First-principles data

Crystal  Space group  Method  Result
Cr1 Se6 Tl3 Y2  C2/m  r²SCAN+rVV10  electrons per atom (filled shells, Se 4p) 4.7; band centre from the valence band top (filled shells, Se 4p) -2.88 eV
Au6 Cu3 Zn2  P$\bar{1}$  r2SCAN  mean Bader basin volume (Cu) 11.6 Å³; mean Bader basin volume (Au) 18.4 Å³; mean Bader basin volume (Zn) 11.3 Å³
I8 K3 Na3 Pb1  R$\bar{3}$m  r²SCAN+rVV10  band centre from the valence band top (filled shells, I 5p) -1.16 eV
Cd2SnO4  Pbam  r2SCAN  hole mass (along a) 1.8 m_e; hole mass (along c) 2.3 m_e; hole mass (along b) 41 m_e
Ni6 Zn6 Zr1  Immm  r2SCAN  plasma frequency 3.79 eV; rms Fermi velocity 3.85 ×10⁵ m/s; resistivity times mean free path 14.4 ×10⁻¹⁶ Ω m²; lowest plasma frequency 2.68 eV; highest plasma frequency 5.08 eV; resistivity times mean free path along best axis 8.54 ×10⁻¹⁶ Ω m²
Li4HgAs2  R-3m  r2SCAN  mean Bader basin volume (Li) 4.0 Å³; mean Bader basin volume (Hg) 39.2 Å³; mean Bader basin volume (As) 45.3 Å³
Al2 C1 N1 Y6  Fm$\bar{3}$m  r2SCAN  electrons per atom (filled shells, Y 4d) 1.9; band centre from the Fermi level (filled shells, Y 4d) -2.14 eV; electrons per atom (filled shells, Al 3p) 2.6; band centre from the Fermi level (filled shells, Al 3p) -1.48 eV; electrons per atom (filled shells, C 2p) 3.4; band centre from the Fermi level (filled shells, C 2p) -2.24 eV
Cu1 In5 La6  Cmmm  r2SCAN  interband ε2 (3 eV) 10; interband ε2 (5 eV) 5.2
Cd1 F5 Hg1  C2/c  r2SCAN  net magnetic moment 0.0 μB per atom
Cu9GaAl2  P4/mmm  r2SCAN  interband ε2 (3 eV) 11; interband ε2 (5 eV) 7.3
Bi1 I1 Mn1 Se2  C2/m  r²SCAN+rVV10  mean Bader charge (Bi) 1.12 e; mean Bader charge (Mn) 1.18 e; mean Bader charge (Se) -0.86 e; mean Bader charge (I) -0.59 e
Ca2 Ga2 In1  C2/m  r2SCAN  resistivity times mean free path along worst axis 47.1 ×10⁻¹⁶ Ω m²